Task: estimate the r2SCAN result for an Al atom (bonded to 5 O at 1.76 to 2.12 Å; 5.0 Å into the amorphous Al2O3 from the electrode's outer plane) in a stack of a-Al2O3 between two TaN(001) contacts (remark: one small model of the interface; the stack has a lower, rebuilt form).
Answer: aluminum net charge from Bader partitioning of the ground-state density 2.59 e and electron accumulation on the atom upon its core ionization, counted over bands within approx. 1 eV of the Fermi level 0.04

Task: estimate the r2SCAN on r2SCAN+rVV10 geometries result for a surface Al atom (bonded to 3 O, and to N of the adsorbate; 0.2 Å below the adsorbate-free surface's top heavy atom) beside intact adsorbed NH3 on pristine am-Al2O3 surface (surface coverage 0.90 nm⁻²) (remark: one small patch, and a learned potential made the glass).
Answer: atoms-in-molecules (AIM) charge on Al in the ground state 2.46 e and Bader charge of Al with the core hole (hole charge included) 2.92 e

Task: estimate the r2SCAN result for a H–Li defect pair (H_i–Li_Al) in wurtzite AlN (charge -1, atom: Al with 4 N at 1.84 to 1.92 Å and 1 Li at 2.57 Å, 2.6 Å from the defect).
Answer: QTAIM atomic charge of Al in the ground state 2.39 e and defect-induced change in the Bader charge on aluminum -0.01 e

Q: What does r2SCAN on r2SCAN+rVV10 geometries give for a surface Al atom (bonded to 9 Al, and to Cu of the adsorbate; 0.1 Å below the adsorbate-free surface's top heavy atom; one of 3 alike) beside the adsorbed product of the step Cu(acac)2 → Cu(acac)* + acac* on uncovered (111) face of aluminum (surface coverage 0.91 nm⁻²) (remark: the product may have lower forms)?
A: The atoms-in-molecules (AIM) charge on Al in the ground state is 0.28 e, the Bader charge of Al with the core hole (hole charge included) is -1.40 e and the max–min spread in initial-state Al 2p3/2 chemical shifts among like atoms is 0.22 eV.

Task: estimate the r2SCAN result for an added Al atom in tetragonal N1 W2 (I4_1/amd, #141) (kick-out configuration on an N site).
Answer: q_Bader(Al) 1.63 e, local magnetic moment on Al 0 μ_B, V_rel 21.2 Å³, d_min(Al-W) 2.29 Å and d_min(Al-N) 2.70 Å

Q: What does r2SCAN on r2SCAN+rVV10 geometries give for an Al atom (bonded to 2 C and Cl, and to 3 W of the surface) of intact adsorbed AlMe2Cl on bare W(110) (coverage 0.88 per nm²) (remark: at best metastable, as a reacted form is lower)?
A: The atoms-in-molecules (AIM) charge on Al in the ground state is 2.09 e, the Bader charge of Al with the core hole (hole charge included) is 1.38 e and the screening electrons gained by the adsorbate with the core hole (Bader count, which overstates charge transfer) is 1.37.